First-principles data

Crystal  Symmetry  Functional  Lattice constant a [Å]  c lattice constant [Å]
Ag3BiSe4  I-42m  r2SCAN  6.105  12.16